Calculated properties

Calculations on the (100) orthorhombic Cl1 La1 Se1 surface (space group Pnma) (7.5 Å thick film) with HSE06 yield a calculated smallest direct gap of 2.738 eV. With PBEsol+DMFT, we obtain for a Bi_Ta center in tetragonal nickel tantalate (space group P4₂/mnm) (site fraction 1/8) a largest lasting moment of a d shell in the paramagnet of 1.859 μB and a largest instantaneous moment of a d shell of 1.901 μB. With optB88-vdW, we obtain for W3GaAl3Ge2 (space group C2) a density of states within about 0.4 eV of the Fermi level of 0.360 states/eV per atom. With HSE06, we obtain for the (010) surface of ZrRhAs (space group Pnma) (7.8 Å film) a calculated band gap of 0.00 eV. Calculations on the (101̄0) trigonal Bi2 Li3 Tb1 surface (space group P3̄m1) (8.0 Å thick film) with PBEsol yield a mean distance to the nearest neighbour of 2.852 Å, a distance between the film's outermost nuclei of 7.176 Å and a shortest distance between two atoms of 2.755 Å. With MACE-MPA-0 (machine-learned potential), we obtain for monoclinic Cd1 Mg1 Se1 Te1 (space group Cc) a transverse speed of sound in a polycrystal of 1.765 km/s and an elastic Debye temperature of 186.0 K. Calculations on monoclinic Au4 La3 Sn2 (space group C2/m) with PBEsol yield a formation energy of -0.85 eV per atom. With PBEsol, we obtain for the (100) orthorhombic Ir1 La3 surface (space group Pnma) (3.7 Å thick film) a surface energy of 1.12 J/m². Calculations on a (101) thin film of O2 Sb3 Sr6 (approximately 15 Å thick, indexed in the ordered unit cell, with N on the outermost O sites) with HSE06 yield a calculated band gap of 0.00 eV. With PBEsol, we obtain for trigonal Al2 Ba1 O8 Ti2 (space group P3̄) a lowest optical phonon at the zone centre (negative if imaginary) of 81.76 cm⁻¹. With PBEsol, we obtain for the (101) tetragonal Co1 La1 Sb2 surface (space group P4/nmm) (8.0 Å thick film) a density of states within about 0.2 eV of the Fermi level of 0.595 states/eV per atom, a spin polarisation near the Fermi level of 0.24 % and a largest spin moment on one atom of 0.726 μB. Calculations on a Zr_Sc center in tetragonal O2 Rb1 Sc1 (space group I4̄2d) (site fraction 1/8) with HSE06 yield a calculated widest gap near the Fermi level of 4.726 eV and a calculated gap between filled and empty levels of 0.000 eV. Calculations on orthorhombic Cd2 Mg1 S5 Zn2 (space group Imm2) with PBEsol yield a formation energy of -0.86 eV per atom. Calculations on an atomically thin sheet of monoclinic Cl1 Cu1 Se2 (space group P2₁/c) (5L) with r2SCAN+D3(BJ) yield a mean distance to the nearest neighbour of 2.286 Å, a height between the outermost atoms of 23.12 Å and a mean spacing of the layers of 5.069 Å. With optB88-vdW, we obtain for a Zr_Ti center (7-fold site) in tetragonal Se4 Ti5 (space group I4/m) (site fraction 1/15) (remark: doubtful: it includes the strain energy of another functional's geometry) a substitution energy of -0.01 eV. With r2SCAN, we obtain for a (110) thin film of Mn1 Mo1 V2 (approx. thickness 8 Å, Co instead of the outermost Mn) a calculated band gap of 0.00 eV.